| formula | space group | functional | remark | E$_{form}$ [eV per atom] |
|---|---|---|---|---|
| FrMnBr2Cl | Cmcm | r2SCAN+rVV10 | not the ground state | -1.86 |
| monoclinic F2GaO6ScSe2 | #6 | r2SCAN+D3(BJ)-ATM | doubtful: it includes the strain energy of another functional's geometry | -2.00 |
| InGa$_3$Sb$_2$As$_2$ | R3m | PET-OMat-S (machine-learned potential) | - | -0.20 |
| BaSrZn4 | P6/mmm | PBEsol | - | -0.18 |
| CaRhCl$_6$ | R-3m | SevenNet-l3i5 (machine-learned potential) | doubtful: it relaxed to a cell whose proportions differ from the given one's by over 8% | -1.18 |
| Sr2RhZn | Amm2 | vdW-DF2 | - | -0.55 |
| full-Heusler TiMn$_2$Si | - | r²SCAN | doubtful | -0.41 |
| Mg$_2$Pb$_4$S$_3$Se$_3$ | Cm | rev-vdW-DF2 | doubtful: it includes the strain energy of another functional's geometry | -0.83 |
| CsCd$_4$As$_3$ | P4/mmm | TPSS | doubtful: it includes the strain energy of another functional's geometry | -0.24 |
| Ca$_3$Mg | Pm-3m | LDA | doubtful: it includes the strain energy of another functional's geometry | -0.03 |
| Ti$_3$HfAl$_8$ | P3m1 | HSE06 | doubtful: it includes the strain energy of another functional's geometry | -0.41 |
| TiCo$_7$ | Fm-3m | MACE-MPA-0 (machine-learned potential) | - | -0.08 |
| TiWN | Imma | r²SCAN | - | -0.85 |
| MgRuGa | Pmmm | r²SCAN | - | -0.24 |
| Mn$_3$Ni | Pm-3m | r²SCAN | doubtful: a missing or small moment may come from starting with too little spin, or none | 0.38 |
| FeRu$_2$Co$_3$Ga$_6$ | C2/m | PBEsol | - | -0.29 |
| ScAl$_3$C$_3$ | P6$_3$/mmc | PBEsol | - | -0.39 |
| KRbAuBr3I | Pm | LDA | doubtful: it includes the strain energy of another functional's geometry | -1.26 |
| ScTiN | P-6m2 | PET-OMAD-S (machine-learned potential) | - | -1.29 |
| In$_7$Sn$_3$ | C2/m | HSE06 | - | 0.05 |
| FrBaF$_3$ | R3c | PBEsol | - | -3.32 |
| Hg$_2$CdSTe$_2$ | Cm | rVV10 | doubtful: it includes the strain energy of another functional's geometry | -0.19 |
| NaLiAgBi | F-43m | HSE06 | doubtful: it includes the strain energy of another functional's geometry | -0.37 |
| CsNaK$_4$I$_6$ | C2/m | rev-vdW-DF2 | doubtful: it includes the strain energy of another functional's geometry | -1.70 |